Calculated properties

When ordered Ge0.25Si0.75O2 (P2/m) (+2% isotropic strain within the (001) plane) is calculated with GGA-PBEsol, the CBM effective mass is 0.42 m_0. When Mg2TiSiO6 (R3) is calculated with WC, the CBM effective mass is 2.07 m_0.